Simulation summary

Task: estimate the DFT-HSE06 result for the polar Pca2₁ phase of ZrO₂ with 3.12 cat.% Al and H on 1.56% of anion sites (stress-free, one quasi-random Zr31AlO63H cell) (remark: not checked against measurements).
Answer: mean optical permittivity 4.66

Task: estimate the DFT-HSE06 result for the polar Pca2₁ phase of HfO₂ with 6.25 cat.% La and H on 3.12% of anion sites (stress-free, one quasi-random Hf30La2O62H2 cell) (remark: not checked against measurements).
Answer: mean optical permittivity 4.42

Task: estimate the DFT-PBEsol result for t-phase HfO₂ (P42/nmc) with 6.25% Lu (cation-site basis) and 1.56% compensating O vacancies (O-site basis) (clamped to the polar phase's (111) plane at 0% biaxial strain, in its own lowest orientation, one quasi-random Hf30Lu2O63 cell) (remark: not checked against measurements; the tetragonal cell is distorted, and is tetragonal only on average).
Answer: mean optical permittivity 5.09

Task: estimate the r²SCAN+rVV10 result for polar orthorhombic (Pca21) HfO₂ with Sc on 12.5% of the cation sites and W on 6.25% of the cation sites (stress-free, one quasi-random Hf26Sc4W2O64 cell) (remark: not checked against measurements).
Answer: mean optical permittivity 4.88

Task: estimate the DFT-r2SCAN result for cation–anion co-doped tetragonal ZrO₂ (P42/nmc) with La on 3.12% of cation sites and H on 1.56% of anion sites (stress-free, one quasi-random Zr31LaO63H cell) (remark: not checked against measurements).
Answer: mean optical permittivity 5.07

Task: estimate the DFT (LDA) result for polar orthorhombic (Pca21) Hf₀.₇₅Zr₀.₂₅O₂ with Si on 3.12% of the cation sites (stress-free, one quasi-random Hf23Zr8SiO64 cell) (remark: not checked against measurements).
Answer: mean optical permittivity 5.20

Q: What does DFT-r2SCAN give for polar orthorhombic (Pca21) Hf₀.₅Zr₀.₅O₂ with Al on 12.5% of the cation sites and Mo on 6.25% of the cation sites (stress-free, one quasi-random Hf13Zr13Al4Mo2O64 cell) (remark: not checked against measurements)?
A: The mean optical permittivity is 4.85.

Task: estimate the DFT-PBEsol result for Al,Y-codoped polar orthorhombic (Pca2_1) HfO₂ with Al on 3.12% and Y on 3.12% of the cation sites and compensating vacancies on 1.56% of the O sites (stress-free, one quasi-random Hf30AlYO63 cell) (remark: not checked against measurements).
Answer: mean optical permittivity 5.02

Task: estimate the r²SCAN+rVV10 result for vacancy-compensated C-doped tetragonal Hf₀.₅Zr₀.₅O₂ (P42/nmc), with C on 3.12% of anion sites and vacancies on 3.12% of O sites (stress-free, one quasi-random Hf16Zr16C2O60 cell) (remark: not checked against measurements).
Answer: mean optical permittivity 5.20

Task: estimate the DFT-HSE06 result for cation–anion co-doped tetragonal Hf₀.₅Zr₀.₅O₂ (P42/nmc) with Y on 12.5% of cation sites and F on 6.25% of anion sites (stress-free, one quasi-random Hf14Zr14Y4O60F4 cell) (remark: not checked against measurements; the tetragonal cell is distorted, and is tetragonal only on average; the cell is held, and may deform if free).
Answer: mean optical permittivity 4.32

Task: estimate the DFT-r2SCAN result for La,Ti-codoped polar orthorhombic (Pca2_1) Hf₀.₅Zr₀.₅O₂ with La on 12.5% and Ti on 6.25% of the cation sites and compensating vacancies on 3.12% of the O sites (stress-free, one quasi-random Hf13Zr13La4Ti2O62 cell) (remark: not checked against measurements).
Answer: mean optical permittivity 4.83

Q: What does DFT-PBEsol give for tetragonal (P42/nmc) Hf0.5Zr0.5O2 with Ho on 18.8% of the cation sites and compensating vacancies on 4.69% of the O sites (stress-free, one quasi-random Hf13Zr13Ho6O61 cell) (remark: not checked against measurements; the tetragonal cell is distorted, and is tetragonal only on average; nearer to cubic than to tetragonal)?
A: The mean optical permittivity is 5.16.